Compound & Space group & System & Functional & Result \\
\hline
Ba4Bi2S & Pbam & - & r2SCAN+rVV10 & magnetic moment 0.00 μ_B/atom \\
NaLiZrWN4 & Pc & - & DFT-r2SCAN & atomic volume 14.3 Å³ per atom \\
AlTi2AsO8 & I-42d & - & DFT-HSE06 & magnetic moment 0.00 μ_B/atom \\
TiTc3 & Fm-3m & spin-orbit: if heavy & DFT-r2SCAN & logarithmic average phonon frequency ω_log 17.6 meV; defect-free London length λL calculated with r2SCAN, including the spin-orbit correction if any 59 nm; ξ_clean (r²SCAN, incl. spin-orbit coupling correction, if any) 26 nm; relative spread of the superconducting gap over the Fermi surface (r2SCAN, with any SOC correction) 53 %; λep⟨(ħω)²⟩ in r²SCAN, including any correction for spin–orbit coupling 342 meV² \\
Ga2BiSb & I-42d & - & r2SCAN+rVV10 & magnetic moment 0.00 μ_B/atom \\
δ-TiH2 & Fm-3m & (331) surface & DFT-r2SCAN & E_vac − EF 3.62 eV \\
Lu2W3O12 & Pbcn & - & r2SCANh, of the electrons alone, at long wavelengths & birefringence δ 0.019; refractive index 1.631 \\
Hg2Cd2ZnTe5 & I-4m2 & - & DFT-HSE06 & calculated band-gap energy 0.88 eV \\
CrNbO4 & P2/c & - & PBEsol+U, of the electrons alone, at long wavelengths & refractive index 2.595; birefringence δ 0.118 \\
Zr4Mo & I4/m & - & DFT-PBEsol & magnetic moment 0.00 μ_B/atom \\
CuPdO2 & Pmna & - & r2SCAN+U & E_form -0.77 eV per atom \\
Ti10CuGa2Sb5 & Cm & - & r2SCAN+rVV10 & atomic volume 17.2 Å³ per atom \\
Ga2SiS & I-42d & temperature: 300, mass of: S, mass: 16.0 & Boltzmann equation in the hybrid HSE06, with S's mass set to 16 & orientationally averaged κph at T = 300 K from the BTE with HSE06 force constants and an artificial mass for one element 14.21 W/(m·K); lattice thermal conductivity along the most conductive direction at 300 K from the Boltzmann transport equation (HSE06, atomic mass of one element changed) 14.81 W/(m·K); lowest directional κL at 300 K from the HSE06 phonon Boltzmann transport equation with one element's mass modified 13.92 W/(m·K); lattice thermal conductivity anisotropy ratio κ_max/κ_min at 300 K (BTE, HSE06, one element's mass changed) 1.06; average isotopically pure lattice thermal conductivity at 300 K (BTE, HSE06, atomic mass of one element changed) 14.53 W/(m·K); mean frequency-normalised phonon broadening at 300 K from HSE06 Boltzmann transport with one element's atomic mass artificially changed 0.81 % \\
Ta2O3F3 & C2/c & - & DFT-r2SCAN & magnetic moment 0.00 μ_B/atom \\
KSbP2S6 & P21 & - & DFT-r2SCAN & mass density 2.69 g/cm3; signed distance to the hull of all other phases (positive above) -25 meV/atom; E_coh per atom 3.37 eV per atom \\
RuNbN & P4/nmm & - & DFT-r2SCAN & atomic volume 12.0 Å³ per atom \\